Computed values

* CuSnSbSe3 [P21/m]: r2SCAN+rVV10 shifted to the HSE06 gap refractive index at long wavelengths 4.76, electronic permittivity 22.7, refractive index at 589 nm 4.57, birefringence at long wavelengths 0.951, birefringence at 589 nm 0.621, onset of direct absorption at 1 per μm 0.86 eV
* FeSn2F6 [P-1]: r2SCAN+U+rVV10 shifted to the HSE06 gap refractive index at long wavelengths 1.82, electronic permittivity 3.32, refractive index at 589 nm 1.87, birefringence at long wavelengths 0.076, birefringence at 589 nm 0.087, Abbe number 25